In6AlAs5Sb2 in R3m was studied in r²SCAN, where its average volume per atom equals 29.5 Å^3/atom.
Within HSE06, MgLuCu2 in P4/mmm is found to have a calculated bandgap energy of 0.00 eV.
Within r²SCAN, Sn3Ge in I-42d (in the unit cell of InSn3) is found to have a calculated bandgap energy of 0.00 eV.
Within r²SCAN, SrPtAl2 in P2_1/m is found to have an electronic DOS in a window of about ±0.4 eV centered on the Fermi energy of 0.439 states/eV per atom, an isotropic shear modulus μ (Hill approximation) of 39.41 GPa, an E_Hill of 98.41 GPa, a Hill-averaged Poisson ratio of 0.249, a v_L (polycrystal) of 4.339 km/s and an isotropic aggregate V_S of 2.510 km/s.
Within rev-vdW-DF2, Ga4SeS3 in Cm is found to have a m_e* of 0.16 m₀.
Within OFR2, WAl5 in R32 (+2% biaxial strain parallel to (10-10)) is found to have an average volume per atom of 15.5 Å^3/atom.
Within PBEsol, Pb3TaZr2O9 in P-3m1 is found to have a formation enthalpy of -2.41 eV/atom.
PdPbI6 in R-3m was studied in LDA, where its electronic DOS in a window of about ±0.2 eV centered on the Fermi energy equals 0.437 states/eV per atom.
Within r²SCAN, Mg3ZnGe8O20 in Pm is found to have a m_e* of 0.31 m₀.
Nb6MnTl in Pm-3 was studied in rMS-RPBEl, where its electronic DOS in a window of about ±0.2 eV centered on the Fermi energy equals 0.672 states/eV per atom.
Li2CaMgBr6 in R3 (in the unit cell of Li2CaMgCl6) was studied in PBEsol, where its average nearest-neighbor distance ⟨d_NN⟩ equals 2.517 Å and its average of the 4 shortest interatomic distances from the Br site equals 2.597 Å.
Within MACE-MPA-0 (machine-learned potential), Sr3Al3Ge2NbO14 in P321 is found to have a K_0 of 92 GPa.